Computed values

* FeCoPt2 [P4/mmm]: r²SCAN sizes of spin moments (with spin-orbit coupling, Fe) 3.37 μB, sizes of spin moments (with spin-orbit coupling, Co) 2.12 μB, sizes of spin moments (with spin-orbit coupling, Pt) 0.38 μB, net spin moment (with spin-orbit coupling) 5.96 μB per formula unit